## aqueous-phase [TiCl₃(H₂O)₃]+, S = 0 state in an octahedral environment
B3LYP-D4/C-PCM with 12 explicit outer waters results
average titanium–chlorine bond length: 2.287 Å
mean Ti–O(water) bond distance: 2.043 Å
number of hydrogen bonds donated to outer-sphere water molecules: 6
number of hydrogen bonds accepted from outer-sphere water molecules: 1

## aqueous [TiCl(OH)(H2O)4]²⁺, octahedral, singlet
B3LYP-D4/C-PCM with 12 explicit outer waters results
average titanium–chlorine bond length: 2.300 Å
mean bond length ⟨Ti–OH⟩: 1.773 Å
mean Ti–O(water) bond distance: 2.043 Å
number of hydrogen bonds donated to outer-sphere water molecules: 9
number of hydrogen bonds accepted from outer-sphere water molecules: 1

## [TiO₂Cl(OH)]²⁻ dianion in the aqueous phase, singlet tetrahedral complex
B3LYP-D4/C-PCM with 12 explicit outer waters results
average titanium–chlorine bond length: 2.348 Å
average Ti–O distance to the oxo ligands: 1.744 Å
mean bond length ⟨Ti–OH⟩: 1.875 Å
number of hydrogen bonds donated to outer-sphere water molecules: 1
number of hydrogen bonds accepted from outer-sphere water molecules: 7